HfCo4Ag in F-43m, Rh substituting for Co, 1 in 16 | DFT (r2SCAN) | substitution energy -0.46 eV
CaPdZnGa in R3m, (11-20) surface, 6.5 Å film | DFT (PBEsol) | surface energy 1.03 J/m²
(11-20)-oriented HgSnS2 surface in P-3m1, trigonal, 9.1 Å thick film | DFT (r2SCAN) | electron affinity 4.67 eV
L1₂-ordered AgPt3, lithium substituting for platinum, 1-in-24 replacement | hybrid DFT (HSE06) (remark: doubtful) | substitution energy -1.10 eV
CsK3Na4Se2Te2 in I4mm | DFT (PBEsol) | mean electronic relative permittivity 4.256 | long-wavelength refractive index (mean over directions) 2.063
CrNb4N5 in I4/m, tetragonal | SevenNet-l3i5 (machine-learned potential) | energy of formation -0.77 eV per atom
(10-10)-oriented Ga2IrBa surface in P6_3/mmc, hexagonal, 3.7 Å thick film | SG4 | theoretical band gap 0.00 eV
Pd3CaSi2 in Imm2, orthorhombic, tantalum substituting for calcium (site 2 of 2), 1-in-6 replacement | hybrid DFT (HSE06) | density of states within about 0.4 eV of the Fermi level 0.342 states/eV per atom